Calculated properties

Formula, Space group, Functional, Result
Ga2AlAsTe3, "Cm, No. 8", r2SCAN+rVV10 and r2SCAN, second-order elastic constant C44 31.1 GPa; second-order elastic constant C55 26.3 GPa; second-order elastic constant C66 18.0 GPa; second-order elastic constant C15 -3.2 GPa; second-order elastic constant C25 5.4 GPa; second-order elastic constant C35 -10.8 GPa
ordered Mg0.75Hg0.25Se, "Pmn21, No. 31", r2SCAN+rVV10 and r2SCAN, second-order elastic constant C44 13.4 GPa; second-order elastic constant C55 13.4 GPa; second-order elastic constant C66 14.7 GPa
ScIn2CrS6, "R3, No. 146", r2SCAN and PBEsol+U, second-order elastic constant C15 -0.3 GPa
CuGaTeSe, Cc, r2SCAN+rVV10 and r2SCAN, second-order elastic constant C11 111 GPa; second-order elastic constant C12 30.4 GPa; second-order elastic constant C13 52.5 GPa; second-order elastic constant C22 111 GPa; second-order elastic constant C23 52.5 GPa; second-order elastic constant C33 89.8 GPa
Li4(BH4)(NH2)3, "I213, No. 199", r2SCAN meta-GGA, second-order elastic constant C11 36.1 GPa; second-order elastic constant C12 17.6 GPa; second-order elastic constant C44 15.0 GPa
Mn3SiS2F6, C2, r2SCAN+U and HSE06, second-order elastic constant C44 38.8 GPa; second-order elastic constant C55 25.1 GPa; second-order elastic constant C66 27.1 GPa; second-order elastic constant C15 6.3 GPa; second-order elastic constant C25 -3.8 GPa; second-order elastic constant C35 7.2 GPa
Na2Co(HPO3)2, "P212121, No. 19", r2SCAN+U and HSE06, second-order elastic constant C11 141 GPa; second-order elastic constant C12 40.3 GPa; second-order elastic constant C13 32.9 GPa; second-order elastic constant C22 101 GPa; second-order elastic constant C23 33.5 GPa; second-order elastic constant C33 75.6 GPa
ordered BaW0.5Mo0.5O4, "I-4, No. 82", r2SCAN meta-GGA, second-order elastic constant C16 -11.5 GPa
Sc3GaO6, "Cmc21, No. 36", r2SCAN meta-GGA, second-order elastic constant C11 347 GPa; second-order elastic constant C12 79.9 GPa; second-order elastic constant C13 98.4 GPa; second-order elastic constant C22 293 GPa; second-order elastic constant C23 91.7 GPa; second-order elastic constant C33 400 GPa
CaYAsSe, "R3m, No. 160", r2SCAN+rVV10 and r2SCAN, second-order elastic constant C11 125 GPa; second-order elastic constant C12 31.9 GPa; second-order elastic constant C13 38.6 GPa; second-order elastic constant C33 110 GPa; second-order elastic constant C44 51.0 GPa; second-order elastic constant C14 11.5 GPa
La3SiO2N3, "Fmm2, No. 42", r2SCAN meta-GGA, second-order elastic constant C44 87.2 GPa; second-order elastic constant C55 62.5 GPa; second-order elastic constant C66 88.0 GPa
monoclinic Cu2SiS3, Cc, r2SCAN meta-GGA, second-order elastic constant C46 -12.7 GPa
Mg2HgSe3, "Cc, No. 9", r2SCAN+rVV10 and r2SCAN, second-order elastic constant C11 76.3 GPa; second-order elastic constant C12 40.5 GPa; second-order elastic constant C13 36.2 GPa; second-order elastic constant C22 76.8 GPa; second-order elastic constant C23 36.1 GPa; second-order elastic constant C33 82.7 GPa
ordered ZnTe0.8S0.2, "Imm2, No. 44", r2SCAN+rVV10 and r2SCAN, second-order elastic constant C44 36.4 GPa; second-order elastic constant C55 36.1 GPa; second-order elastic constant C66 17.3 GPa
In3AsTeSe2, "Cm, No. 8", r2SCAN+rVV10 and r2SCAN, second-order elastic constant C44 19.5 GPa; second-order elastic constant C55 17.2 GPa; second-order elastic constant C66 11.6 GPa; second-order elastic constant C15 0.0 GPa; second-order elastic constant C25 5.5 GPa; second-order elastic constant C35 -6.6 GPa
SrCaMgBi2, "Cmc21, No. 36", r2SCAN+rVV10 and r2SCAN, second-order elastic constant C11 82.6 GPa; second-order elastic constant C12 30.3 GPa; second-order elastic constant C13 21.7 GPa; second-order elastic constant C22 64.8 GPa; second-order elastic constant C23 14.6 GPa; second-order elastic constant C33 47.9 GPa